| Compound | Space group | Case | Theory | Remark | Result |
|---|---|---|---|---|---|
| monoclinic HfO2 | P21/c | interstitial N next to interstitial N, charge -1, spin 1/2, about Ci symmetry, nucleus: O with 4 Hf at 2.15 to 2.26 Å, 4.54 Å from the atom with the most spin, mean of 2 alike | r2SCAN on HSE06 geometries | in a test radical the isotropic part was over 25% off the all-electron value | isotropic hyperfine interaction with the oxygen-17 nucleus -2.88 MHz; uniaxial hyperfine constant b of the oxygen-17 nucleus (A∥ = a + 2b) -0.57 MHz |
| amorphous InGaZnO4 (cooled at 270 K/ps) | - | Ga atom (bonded to 4 O and 1 H; to 4 O without the defect; 1.75 Å from the defect) at an O vacancy holding one H (charge +1; as H on metal; the missing O was bonded to 1 In and 2 Ga; nearest metals Ga at 1.8 Å, Ga at 2.0 Å, In at 2.5 Å, In at 3.2 Å and Zn at 3.2 Å) | r2SCAN | not checked against measurements; a learned potential made the glass; includes a lasting rearrangement of the glass; without the cell's charged background, about 0.2 eV higher per unit of positive charge; with the core hole its sign may differ | initial-state Ga 1s core-level binding energy shift relative to the Ga average in the defect-free film 0.68 eV; initial-state Ga 1s core-level shift (CLS) from the same atom's binding energy in the pristine structure 0.96 eV |
| moly disilicide | I4/mmm | free-standing 1.17 nm thick (001) film, 9 atomic layers thick, terminated on each side by Si 1.29 Å above the next Mo plane before relaxation, ordered top-side H adsorption at 9.7×10¹⁴ atoms/cm² | r2SCAN | this method missed its lab check on elements' work functions | (Φ_top + Φ_bottom)/2 4.74 eV |
| tetragonal (P42/nmc) ZrO₂:Ba with Ba at a cation-site fraction of 3.12% and compensating V_O at an O-site fraction of 1.56% | - | lattice-matched to the polar phase's (111) plane under -3% biaxial strain, own minimum-energy orientation, cation disorder from a single Zr₃₁BaO₆₃ SQS | PBEsol | the same calculation in r2SCAN+rVV10 missed its lab check; the tetragonal cell is distorted, and is tetragonal only on average | mean strain-clamped static permittivity, electronic plus ionic 35.8; static permittivity normal to the film at fixed strain, with its fourfold axis at about 55° to the film's normal 45.8; ε_min^S (static, smallest principal value) 19.2; intermediate principal value of the clamped static dielectric tensor 32.7; maximum principal value of the clamped static dielectric tensor (constant strain) 55.6 |